| Crystal | Symmetry | System | Functional | Remark | Result | experiment |
|---|---|---|---|---|---|---|
| ScSCl | Pmmn | sheet, 3 layers | r²SCAN+D3(BJ) | - | E_vac − E_CBM 4.66 eV | - |
| RuBiSb | P21/c | - | MACE-MPA-0 (machine-learned potential) | - | E_form -0.08 eV per atom | - |
| Mg2Cd2S2TeSe | No. 123 | - | HSE06 hybrid DFT | - | volume 22.0 A^3/atom | - |
| Lu3CuO6 | No. 2 | - | GGA-PBEsol | - | calculated E_g 0.32 eV | - |
| Mg2Ga | No. 194 | - | PBEsol+D3(BJ) | doubtful: it includes the strain energy of another functional's geometry | E_form -0.07 eV per atom | Mg2Ga (P-62c): formation enthalpy = -27.2 kJ/mol, or -0.0941 eV/atom (derived from measured fusion and liquid mixing enthalpies, fusion and mixing calorimetry) |
| skutterudite SrRu4Sb12 | - | - | BEEF-vdW | - | density of states within about 0.4 eV of the Fermi energy 0.652 states/eV per atom | - |
| Zr2Sn3S3Se7 | No. 8 | nanosheet, 1 layer thick | HSE06+D3(BJ) | - | calculated smallest direct gap 1.302 eV | - |
| Hf2TaS3Se3 | No. 156 | V_Se⁰ (site 3 of 3), 36-atom cell, chemical potentials of the pure elements | PET-OMat-S (machine-learned potential) | doubtful: it includes the strain energy of another functional's geometry | ΔE_f 2.99 eV | - |
| AlNbCN | No. 156 | O_C, 1-in-9 replacement | GGA-PBEsol | - | substitution energy -4.45 eV | - |
| Ag5Cu4 | No. 42 | - | PET-OMat-S (machine-learned potential) | - | volume 15.2 A^3/atom | - |
| TlLaIn2Cl6 | No. 146 | - | GGA-PBEsol | doubtful | unit-cell edge length c 19.00 Å | - |
| MgZrPdZn | No. 216 | - | HSE06 hybrid DFT | - | calculated E_g 0.00 eV | - |
| NaLaOsH6 | No. 216 | Mg_Na, 1-in-8 replacement | GGA-PBEsol | - | substitution energy 0.94 eV | - |
| NbOBr2 | No. 5 | nanosheet, 2-layer | rVV10 | - | E_vac − E_CBM 5.01 eV | - |
| L12 VPd3 | - | Y_V, 1-in-8 replacement | optB88-vdW | - | density of states within about 0.4 eV of the Fermi energy 0.952 states/eV per atom; spin polarization P close to the Fermi level 67.15 %; total spin moment m_s of the cell 8.443 μB; maximum site-projected spin moment 1.429 μB | - |
| ordered Ta0.5Nb0.5P | No. 7 | (010) surface plane, 9.4 Å thick | HSE06 hybrid DFT | - | IP 4.08 eV | - |
| Cd4Se3Te | Amm2 | - | DD-r²SCANH | - | calculated maximum gap around the Fermi energy 1.481 eV; calculated energy gap between occupied and unoccupied states 1.481 eV | - |
| Ca3Al2O6 | No. 139 | (101) surface plane, 3.6 Å thick | HISS | doubtful: it includes the strain energy of another functional's geometry | surface energy σ 1.06 J m⁻² | - |
| Ta6W5Co | Immm | - | optB88-vdW | - | density of states within about 0.4 eV of the Fermi energy 0.662 states/eV per atom | - |
| Pt3NiSe8 | R-3m | Br substituting for Se (next to 3 Pt), 1 in 32 | DFT-LDA | - | density of states within about 0.4 eV of the Fermi energy 0.298 states/eV per atom | - |
| Ba2ZnAl | No. 160 | (11-20) surface plane, 4.5 Å thick | HSE06 hybrid DFT | doubtful | density of states within about 0.2 eV of the Fermi energy 0.844 states/eV per atom | - |
| K2SBrCl5 | No. 107 | - | PBEsol+D3(BJ) | - | electron effective mass 0.37 mₑ | - |
| Heusler FeCo2Ge | Fm-3m | Mo substituting for Co, 1 in 16 | GGA-PBEsol | - | substitution energy 0.78 eV | - |
| K2MoO2S2 | No. 15 | (001) surface plane, 8.2 Å thick | HSE06 hybrid DFT | - | calculated E_g 3.52 eV | - |